H-terminated GaN(0001), reaction Al(CH3)3(g) + H* → Al(CH3)2* + CH4(g) (exchange with a surface group; the molecule's C atom bonds to the surface group's H atom, and the rest of the molecule stays on the surface) at a surface Ga atom, H coverage of 3/4 monolayer, surface supercell of 1.05 nm²; r2SCAN+rVV10 (remark: other bonds change too); Bader charge on the reacting Ga atom in the transition state 1.07 e; Bader charge on the reacting H atom in the transition state -0.28 e; Bader charge on the reacting Al atom in the transition state 2.33 e; Bader charge on the reacting C atom in the transition state -0.51 e
monoclinic HfO2 (P21/c), F on O's site next to interstitial N, charge 0, at a 3-fold site of O, C1 symmetry; r²SCAN; N-O bond distance at the defect site 1.504 angstrom; average F–Hf bond length over 3 bonds to the defect F 2.196 angstrom; total magnetic moment (spin contribution) 0 μB
orthorhombic nickel monosilicide (No. 62), V_Si–Cl complex; RPBE on rescaled r2SCAN geometries (remark: not checked against measurements; the small cell strains the interstitial, raising its energy); base-10 logarithm of the number of vacancies per host atom needed to bind half of the chlorine atoms at 100 °C -46.5; base-10 logarithm of the number of vacancies per host atom needed to bind half of the chlorine atoms at 400 °C -25.8; base-10 logarithm of the number of vacancies per host atom needed to bind half of the chlorine atoms at 800 °C -16.2
amorphous TiO2 with 4.1 OH per 100 Å² of surface, reaction Ru(tmm)(CO)3 → Ru(tmm)(CO)2* + CO (Ru(tmm)(CO)3 = tricarbonyl(trimethylenemethane)ruthenium) at a full inhibitor layer of butanethiol (bound by BuSH + OH* → C4H9S* + H2O; 2.7 per nm²), less one molecule per cell,, A = 1.46 nm², P = 10 Pa; transition-state theory on ωB97M-V//r2SCAN+rVV10 (remark: not checked against measurements; from a constrained structure, not a true saddle; one patch of a glass that a learned potential made; with estimated vibrations); log10 of the forward rate constant from the adsorbed state (s⁻¹) at 250 °C -5.6